We ran HSE06-D3(BJ) on r2SCAN+rVV10 geometries on one Cl2 molecule on free-standing graphene with a six-atom hole (one ring) whose 6 rim atoms are replaced by N (remark: r2SCAN+rVV10 missed its lab check on the few such cases measured; partly strain, at r2SCAN+rVV10's lattice constant) and found that its permeation transition-state energy relative to the gas phase is 0.76 eV, its penetration barrier relative to the physisorption minimum is 1.11 eV and its overall permeation barrier measured from the well inside the opening is 0.46 eV.